First-principles data

## ordered Al0.5Ga0.5P [F-43m]
GFN1-xTB (tight binding) results
volume: 21.9 Å³/atom

## ZrSeTe [P-6m2], on the lattice of MoSeTe
DFT-PBE results
density of states within about 0.2 eV of the Fermi level: 0.755 states/eV per atom

## CoAuAg6In4 [Cm]
PET-OMat-S (machine-learned potential) results
remark: without LO-TO splitting
top optical phonon: 160 cm-1

## K2Ag2SeTe [P4mm]
DFT-PBEsol results
remark: without LO-TO splitting
top optical phonon: 142 cm-1

## AgPtFeF6 [P-31c]
PBE+U results
largest spin moment on one atom: 4.310 μB

## GeSi2O6 [C222], +3.6% biaxial strain in the (100) plane
DFT-PBEsol results
lattice constant a: 4.962 Å
lattice constant b: 9.375 Å
lattice constant c: 5.873 Å
density: 2.733 g/cm³
mean distance to the nearest neighbour: 1.642 Å
shortest distance from Ge to its first shell of neighbours: 1.747 Å

## Fe5CoB6 [Amm2], +3.6% biaxial strain in the (100) plane
DFT-PBE results
lattice constant a: 8.627 Å
lattice constant b: 2.990 Å
lattice constant c: 7.701 Å
density: 6.737 g/cm³
mean distance to the nearest neighbour: 1.968 Å
shortest distance from Fe to its first shell of neighbours: 2.138 Å

## silicon(IV) sulfide, ultrathin sheet
revPBE+D3(BJ) results
mean electron mass: 0.28 m_e